First-principles data

amorphous InGaO_x (In/Ga = 3/1), Ga atom (bonded to 4 O; 3.48 Å from the defect) at an O vacancy holding one H (charge -1; as H on metal; the missing O was bonded to 1 In and 2 Ga; nearest metals Ga at 1.8 Å, In at 2.0 Å, Ga at 2.7 Å, Ga at 3.0 Å and Ga at 3.5 Å) by HSE06 on r2SCAN geometries (remark: such values missed their lab check; a learned potential made the glass; it may ionize in a larger cell; metals trap two of the electrons, and in HSE06 such forms are almost never as stable as charge +1) => ⁷¹Ga C_Q -15.3 MHz
fcc Co, point defect Rh_Co by RPBE (remark: this method missed its lab check) => ΔE^f (hydrostatic, ΔV/V0 = -1.5%) 77 meV, ΔE^f (hydrostatic, ΔV/V0 = +1.5%) -72 meV, ΔEf at -2% biaxial strain in the (111) plane 162 meV, ΔEf at +2% biaxial strain in the (111) plane -132 meV, formation energy change ΔE_form (uniaxial stress ∥ [100], -1% strain) 14 meV, formation energy change ΔE_form (uniaxial stress ∥ [100], +1% strain) -13 meV
cleavage of the NbOF–O bond in gas-phase NbO2F by B2GP-PLYP-D3(BJ)//ωB97X-D3(BJ) (remark: not checked against measurements) => 0 K bond dissociation energy 6.95 eV
zinc-blende GaAs in F-43m, vacancy on Ga's site, charge -3, no free-carrier scattering, 1e20 defects/cm³ by HSE06 (partly with r2SCAN force constants) + T-matrix and Boltzmann transport (remark: the same calculation in r2SCAN missed its lab check on dopants that give free carriers; the defect's scattering is probably a little low; the change in the bonds probably reaches beyond the atoms calculated; from a small supercell, whose images affect the defect strongly; a lower structure may have been missed; this charge state may not be the stable one) => average phonon-defect scattering rate at 0.5 THz 0.13 ns⁻¹, average phonon-defect scattering rate at 1 THz 2.6 ns⁻¹, average phonon-defect scattering rate at 1.5 THz 21 ns⁻¹, average phonon-defect scattering rate at 2 THz 67 ns⁻¹, average phonon-defect scattering rate at 3 THz 84 ns⁻¹, average phonon-defect scattering rate at 4 THz 170 ns⁻¹
NiSi in Pnma, #62, randomly located silicon vacancy defects (V_Si), 12% of Si sites, equivalent to 6.2 per 100 total lattice sites by DFT-PBEsol (remark: many defects may have changed form on relaxing; a cell changed shape, which a film might not allow) => root-mean-square displacement of atoms from their ideal lattice positions 0.23 Å, largest principal strain against the perfect crystal at equal volume (in any cell, uncertain by up to 2 points) 9.8 %
alpha-quartz SiO2 in P3221, interstitial C, charge +2 by DFT-r2SCAN (remark: such values missed their lab check; metastable, as the same atoms form a lower defect) => initial-state ΔBE(O 1s) vs. defect-free crystal (single atom at r = 3.7 Å from defect center) 1.38 eV, initial-state ΔBE(O 1s) vs. defect-free crystal (single atom at r = 4.1 Å from defect center) 1.64 eV, initial-state ΔBE(O 1s) vs. defect-free crystal (single atom at r = 4.2 Å from defect center) 1.71 eV
diamond cubic Si, Al_Si–Au_Si center, total magnetic moment 1 μB for q = +1 and 2 μB for q = 0 by DD-r2SCAN (remark: the spin is unsure; such barriers missed their lab check, and real ones can be far lower) => Marcus barrier height for hole trapping at the defect with charge 0 0.03 eV
the aqueous equilibrium [VF6]⁻ + F⁻ ⇌ [VF7]²⁻ by r2SCAN-D4/SMD//B3LYP-D4 with no outer waters (remark: the same calculation in ωB97M-V/SMD missed its lab check; the method's mean absolute error on like measurements is 8.8 log units) => log₁₀ K_bind (25 °C) -6.4
Ru(0001)-(2×2) with 0.25 ML of O in hcp sites, C atom (in C8H13Pt; bonded to 3 H and C) of the adsorbed product of the step Pt(MeCp)Me3 → Pt(MeCp)Me2* + Me*, at a coverage of 0.99/nm² by PBEsol ΔSCF on r2SCAN+rVV10 geometries (remark: its lab check passed, but had no case like this; the product may have lower forms; the hole is probably overscreened in this small cell; a charge-transfer final state, so the main line may lie higher) => C 1s core-electron binding energy (CEBE) from EF on a scale anchored to one measured line 285.73 eV
gas-phase reaction MoO(OiPr)4 → Mo(O)H(OiPr)3 + Me2CO by transition-state theory on r2SCAN-D4//ωB97M-V (remark: not checked against measurements) => log10 of the high-pressure-limit rate constant in s⁻¹ at 200 °C -4.3, log10 of the high-pressure-limit rate constant in s⁻¹ at 300 °C -1.1, log10 of the high-pressure-limit rate constant in s⁻¹ at 400 °C 1.1
unsaturated bond on a Si atom bonded to three O atoms, close to the interface of SiO2 on Si(110), 4.3 Å into the amorphous SiO2 from interface 2, total charge 0, reaction: Si• + HF → Si-F + H by HISS (remark: one path at one site in one model; the released atom ends up bonded, not free; may include a change elsewhere in the stack; the reactants have a lower arrangement; not checked against measurements) => energy of the reaction-path starting point relative to the neutral dangling bond and HF at infinite separation 0.22 eV
gas-phase reaction GeMe3(iPr-amd) → GeMe3 + iPr-amd, iPr-amd: N,N'-diisopropylacetamidinato by CCSD(T)//PBE0-D3(BJ) (remark: not checked against measurements) => bond-breaking enthalpy at 298 K 326.1 kJ/mol
amorphous InGaO_x (In/Ga = 1/1), O atom (bonded to 3 In and 1 Ga; 2.94 Å from the defect) at interstitial H (charge -1; as a hydroxyl; nearest metals Ga at 2.4 Å, Ga at 2.5 Å, In at 2.7 Å, In at 2.7 Å and Ga at 2.7 Å) by HSE06 on r2SCAN geometries (remark: such values missed their lab check; a learned potential made the glass; metals trap two of the electrons, and in HSE06 such forms are almost never as stable as charge +1; includes a lasting rearrangement of the glass) => ¹⁷O quadrupole coupling constant (C_Q) -3.36 MHz
parallel bilayer of GaS on H-MoTe2 in AbA CaaC stacking, sites labeled bottom to top, uppercase for anions and lowercase for cations, strained to the same lattice parameter by r2SCAN+rVV10 (remark: not checked against measurements) => energy relative to AbA BccB stacking 9.85 meV per unit cell, interlayer distance between facing atomic planes 3.446 Å, dipole potential step (upper vacuum relative to lower vacuum) 58.3 mV, rigid-layer shear mode frequency 13.2 cm-1, layer-breathing mode (LBM) frequency for rigid layers 26.3 cm-1, areal density of electrons transferred from the bottom to the top layer -1.10 ×10¹² cm⁻²
oxidative attack of aqueous HO2⁻ on the Si–Ge bond of the SiF3–GeH3 cluster model of SiGe, 3 extra explicit H2O, [etchant] = 1 M, multistep oxidation, not the lowest path found by ωB97M-V/C-PCM//B3LYP-D4 (remark: this method missed its lab check; rough, as a constrained structure stands in for a saddle; ωB97M-V's barriers for Ge and SiGe are far above those from measured etch rates) => Gibbs free energy barrier at 25 °C (largest rise from the reactants or any preceding minimum) 52.7 kJ/mol
anatase TiO2:Ga,Li (2 Ga replacing Ti, 2 interstitial Li, 8-formula-unit cell), lowest-energy arrangement identified, zero stress, space group P-1 by r2SCAN+rVV10 (remark: not checked against measurements) => ECN of Ga 6, maximum Ga displacement from the ideal position 0.04 Å, maximum O displacement from the ideal position 0.11 Å, average bond length at the Li sites 1.919 Å, minimum first-shell bond length R_min of Li 1.911 Å, ECN of Li 4.1
reactant complex of the gas-phase abstraction Pt(MeCp)(CH3)3 + H → Pt(MeCp)(CH2)(CH3)2 + H2, doublet state by ωB97X-D3(BJ) => distance between the C and H atoms whose bond is broken in the reaction 1.10 Å, MBO(C–H) for the bond broken during the reaction 0.96, interatomic distance for the H-H bond made in the reaction 3.00 Å, Mayer bond index for the H-H bond formed by the reaction 0.00
a-InGaZnO4 obtained at a quenching rate of 270 K ps⁻¹, Zn atom (bonded to 4 O; 3.82 Å from the defect) at an O vacancy holding one H (charge -1; as H on metal; the missing O was bonded to 2 In and 1 Ga; nearest metals Ga at 1.6 Å, In at 2.1 Å, In at 2.7 Å, Ga at 3.5 Å and Ga at 3.6 Å) by HSE06 on r2SCAN geometries (remark: such values missed their lab check; a learned potential made the glass; it may ionize in a larger cell; metals trap two of the electrons, and in HSE06 such forms are almost never as stable as charge +1) => QCC C_Q for Zn-67 13.3 MHz
4-layer stack of H-MoTe2 in AbA BcB AbA BcB stacking, site order bottom to top, uppercase = anion, symmetric double-gate doping, Tel = 300 K, fixed ions by r2SCAN+rVV10 (remark: not checked against measurements) => fraction of carriers in layer 3 from the bottom at an electron density of 1×10¹³ cm⁻² 0.35, fraction of carriers in layer 4 from the bottom at an electron density of 1×10¹³ cm⁻² 0.16, fraction of carriers in layer 1 from the bottom at an electron density of 3×10¹³ cm⁻² 0.32, fraction of carriers in layer 2 from the bottom at an electron density of 3×10¹³ cm⁻² 0.18, fraction of carriers in layer 3 from the bottom at an electron density of 3×10¹³ cm⁻² 0.25, fraction of carriers in layer 4 from the bottom at an electron density of 3×10¹³ cm⁻² 0.25
gas-phase addition reaction of MoO2Br2 with HCHO giving Mo(HCOO)(OH)Br2 by transition-state theory with Eckart tunneling on r2SCAN-D4//ωB97X-D3(BJ) (remark: not checked against measurements; needs a change of spin, so may be far slower; may be far slower at low pressure) => log₁₀ k∞ at 100 °C (singlet PES, k∞ in cm³ molec⁻¹ s⁻¹) -38.6, log₁₀ k∞ at 200 °C (singlet PES, k∞ in cm³ molec⁻¹ s⁻¹) -34.1, log₁₀ k∞ at 300 °C (singlet PES, k∞ in cm³ molec⁻¹ s⁻¹) -31.0, log₁₀ k∞ at 400 °C (singlet PES, k∞ in cm³ molec⁻¹ s⁻¹) -28.7
β-Ga2O3 in C2/m, #12, Sn_Ga–V_O center, q = +1, sites: O (3 Ga at 1.84–1.94 Å) and Ga (4 O at 1.84–1.87 Å) by DFT-r2SCAN (remark: such values missed their lab check, which had only other elements) => initial-state EB(defective) − EB(pristine) for Ga 2p, averaged over 2 atoms 2.6 Å from the defect center 0.89 eV, initial-state ΔBE(Ga 2p) vs. defect-free crystal (single atom at r = 3.3 Å from defect center) 0.30 eV
polar orthorhombic (space group No. 29) HfO2 co-substituted with La (12.5% of cation sites) and Ti (6.25% of cation sites) plus compensating O-site vacancies (3.12% of O sites), zero stress, single Hf26La4Ti2O62 SQS, lowest-energy unconstrained switching path found, 32 f.u. reversed by r2SCAN+rVV10 (remark: the polar phase is strongly distorted) => transition-state volume per cation 34.24 Å³, calculated band gap (at the transition state) 3.4 eV
AuMe3(PMe3) adsorbed on bare Cu(111), coverage 0.67 per nm², intact by r2SCAN+rVV10 => minimum Au-Cu distance between adsorbate Au and surface Cu 2.97 Å, largest Δd(Au-P) on adsorption 0.035 Å, largest Δd(Au-C) on adsorption 0.015 Å
hydrogenated amorphous silicon carbonitride (SiCN:H) with 39% H (modelled as Si36N22C28H54), one triplet O2 molecule, at one cell's bottleneck, centred 2.04 Å from the nearest atom of the undisturbed glass, closest contact O to H 2.20 Å by r2SCAN+rVV10 (remark: the glass is a bond-switching model; the search can miss sites where the gas takes an electron or reacts) => jump distance 4.8 Å, largest shift in position of a glass atom from before to after the hop 0.5 Å, energy barrier for that single jump from its higher-energy side at coarser settings 0.37 eV, migration energy Em for that individual jump from its deeper side, computed with coarser settings 0.37 eV
amorphous Si3N4 with 4.3×10¹⁴ cm⁻² NH2 and 4.3×10¹⁴ cm⁻² NH, reaction [C2H3O2]* + Mo(MeCp)(CO)2(NO) → [C2H3O2]Mo(MeCp)(CO)(NO)* + CO (Mo(MeCp)(CO)2(NO) = dicarbonyl(methylcyclopentadienyl)(nitrosyl)molybdenum) at a full inhibitor layer of acetic acid (bound by AcOH + NH2* → C2H3O2* + NH3; 4.3 per nm²), 1.16 nm² supercell by r2SCAN+rVV10 (remark: an unconfirmed saddle; one patch of a glass that a learned potential made; the slab has a lower form) => Bader atomic charge of the O atom taking part in the reaction, at the transition state -1.25 e, Bader atomic charge of the Mo atom taking part in the reaction, at the transition state 1.56 e, Bader atomic charge of the C atom taking part in the reaction, at the transition state 0.97 e
a-In–Ga–Zn–O with cation ratio In:Ga:Zn = 1:3:2, Zn atom (bonded to 4 O; 2.54 Å from the defect) at interstitial H (charge -1; as a hydroxyl; nearest metals Zn at 2.5 Å, In at 2.7 Å, Ga at 2.8 Å, In at 2.8 Å and In at 3.0 Å) by DFT-r2SCAN (remark: not checked against measurements; a learned potential made the glass; metals trap two of the electrons, and in HSE06 such forms are almost never as stable as charge +1; includes a lasting rearrangement of the glass; without the cell's charged background, about 0.2 eV higher per unit of positive charge; with the core hole its sign may differ) => ΔEB(Zn 1s, initial state) with respect to the pristine-film Zn average 0.32 eV, change in the atom's initial-state Zn 1s binding energy on introducing the defect 0.18 eV
gaseous LaCp, name: (cyclopentadienyl)lanthanum by PBE0-D3(BJ)//ωB97X-D3(BJ) (remark: not checked against measurements; a ground state's spin is unsure) => adiabatic ionization energy 4.78 eV, vertical electron affinity (VEA) 0.59 eV, EA_ad 0.61 eV
cyclo[CH(CH3)CH2CH2CH2CH2] adsorbed on Ir(211) by r2SCAN+rVV10//rev-vdW-DF2 (remark: the same calculation in rev-vdW-DF2 missed its lab check on binding energies) => Gibbs adsorption energy within the harmonic approximation at 200 °C and 10 Pa 0.09 eV, Gibbs adsorption energy within the harmonic approximation at 300 °C and 10 Pa 0.35 eV, Gibbs adsorption energy within the harmonic approximation at 400 °C and 10 Pa 0.60 eV
isolated neutral Li–Cu atom pair, lowest electronic state found, relative to the separated-atom limit by scalar-relativistic LDA (remark: not checked against measurements) => interaction energy ΔE_int at 0.7 Å 62.29 eV, interaction energy ΔE_int at 0.8 Å 36.11 eV, interaction energy ΔE_int at 0.9 Å 21.16 eV, interaction energy ΔE_int at 1 Å 12.54 eV, interaction energy ΔE_int at 1.1 Å 7.413 eV, interaction energy ΔE_int at 1.2 Å 4.220 eV
Ti2CN in I41/amd, H migration by the interstitial mechanism, no tunneling, in the fastest direction, along [001] by r2SCAN + harmonic transition-state theory (remark: not checked against measurements; most of the impurity would be trapped at vacancies, so a measured diffusivity would be lower) => common logarithm of the diffusion constant in m² s⁻¹ at 100 °C -12.7, common logarithm of the diffusion constant in m² s⁻¹ at 400 °C -9.8, common logarithm of the diffusion constant in m² s⁻¹ at 800 °C -8.5, apparent activation energy of the diffusion coefficient at 400 °C 0.48 eV, common logarithm of the diffusion frequency factor D₀ in m²/s at 400 °C -6.2
NMe3 adsorbed on bare θ-TaN(0001), ending in Ta, molecular adsorption, coverage 1.12 nm⁻² by r2SCAN+rVV10 (remark: the surface is metastable, as it has a lower form) => adsorption-induced deformation energy of the surface 0.15 eV, ΔE_def of the adsorbate 0.08 eV, interaction energy of the deformed adsorbate and surface -1.61 eV, non-local van der Waals contribution to the adsorption energy -0.45 eV
TaH3⁺ + H + 2e⁻ channel in electron ionization of gaseous TaH4 by PBE0-D3(BJ)//ωB97X-D3(BJ) (remark: not checked against measurements) => thermochemical reaction threshold ΔE(0 K) 10.71 eV